Simulation summary

tetragonal TaSe4 (P4/mcc, no. 124), (1 1 0) surface plane, 8.3 Å thick film | r²SCAN | surface formation energy 0.1 J m⁻²
triclinic ordered Ba2InTe2.5Se1.5 (P1, no. 1) | PBEsol (remark: doubtful: the cell and its end members may not have kept one structure) | E_mix (ref. Ba2InTe4 and Ba2InSe4, both P21/m) 17.64 meV atom⁻¹
Nb4Pt5Ge5 (C2), neutral Pt vacancy (7-fold site), 28-atom cell, from the pure elements | r2SCAN-L (remark: doubtful: it includes the strain energy of another functional's geometry) | E_f 2.1 eV
tetragonal Rh8Pt (I4/mmm, no. 139), (1 0 0) surface plane, 8.1 Å thick film | HSE06 (remark: doubtful: it includes the strain energy of another functional's geometry) | surface formation energy 2.5 J m⁻²
tetragonal YRhBi2 (P4/nmm, no. 129) | PET-MAD-S 1.6 (machine-learned potential) | incompressibility 65 GPa
hexagonal La2Cu9Mn3P7 (P-6, no. 174), P-site Sb (Sb_P) (next to 3 Cu and 6 Mn), sublattice concentration 1/14 | PET-OMat-S (machine-learned potential) (remark: not the ground state) | ΔE_sub 1.3 eV
rhombohedral Sr2Mo12PS15 (R3, no. 146) | HSE06 | DOS within ~0.4 eV of EF 0.351 states/eV per atom
cubic MgRh4Se8 (F-43m, no. 216) | HSE06 (remark: doubtful: it includes the strain energy of another functional's geometry) | E_f -0.6 eV/atom
tetragonal HfTaGe (I4/mmm, no. 139) | HSE06 | DOS within ~0.4 eV of EF 0.338 states/eV per atom
hexagonal Zr3RhNi2Ga3 (P-62m, no. 189) | MACE-MPA-0 (machine-learned potential) | elastic stiffness constant C44 81.48 GPa | Hill-averaged Poisson ratio 0.339 | longitudinal acoustic velocity (polycrystalline average) 5.240 km/s | polycrystalline shear wave velocity 2.584 km/s | θD from the mean sound velocity 340.6 K
MgZn2SSe2 (P3m1), (11-20) surface, 4.0 Å film | LDA (remark: doubtful: it includes the strain energy of another functional's geometry) | surface formation energy 0.4 J m⁻²
monoclinic LaAs2 (P21/c, no. 14), (0 0 1) surface plane, 15.2 Å thick film | HSE06 | surface formation energy 1.0 J m⁻²
cubic Zn3PbSe4 (Pm-3m, no. 221) | LDA | incompressibility 77 GPa
hexagonal Co4PdNi (P-6m2, no. 187) | r²SCAN | mean atomic volume 12 Å^3/atom
rhombohedral NiAgCu2 (R3m, no. 160) | PBEsol | DOS within ~0.2 eV of EF 0.557 states/eV per atom | isotropic shear modulus μ (Hill approximation) 51.71 GPa | E_Hill 140.3 GPa | elastic stiffness constant C11 258.0 GPa | elastic stiffness constant C12 132.8 GPa | elastic stiffness constant C13 105.5 GPa
M-YTaO4 (C2/c, no. 15), Y-site K (K_Y), sublattice concentration 1/8 | PBEsol | ΔE_sub 10.1 eV
HfS2Cl2, 2D slab | LDA | conduction band minimum below the vacuum level 4.5 eV
tetragonal MnAl (P4/mmm, no. 123), Mn-site Bi (Bi_Mn), 12.5% Bi substitution | HSE06 | DOS within ~0.4 eV of EF 0.422 states/eV per atom | spin polarization P close to the Fermi level -30.46 % | total magnetization of the cell 26.17 Bohr magnetons | largest atomic spin magnetic moment 4.068 Bohr magnetons
NaBGeO4 (I-4), (100) surface, 9.6 Å film | mBEEF | conduction band minimum below the vacuum level 4.3 eV
monoclinic Mn2VS4 (C2/m, no. 12) | r²SCAN | mean atomic volume 18 Å^3/atom
Ti4NiGe3 (I4/mcm) | PBEsol | polycrystalline shear wave velocity 3.077 km/s | θD from the mean sound velocity 419.2 K
rhombohedral Y4Zn3Al (R-3m, no. 166), (10-10) surface plane, 7.2 Å thick film | PBEsol | E_vac − EF 3.4 eV
Zr2VTe6, neutral Te-site vacancy (v_Te) (next to 2 V and 1 Zr) in a sheet, pure-element reservoirs, 27-atom supercell | r²SCAN | E_f 1.1 eV
CaFeCoC2 (I-4m2), (100) surface, 8.5 Å film | r2SCAN+rVV10 | DOS within ~0.2 eV of EF 0.422 states/eV per atom